Calculated properties

Crystal & Symmetry & System & Functional & Remark & Local magnetic moment of the W defect atom along the cell's [μB] \\
\hline
Au & Fm$\bar{3}$m & W$_{\mathrm{Au}}$ & DFT (PBEsol) & it's magnetic in only some functionals & 0.00 \\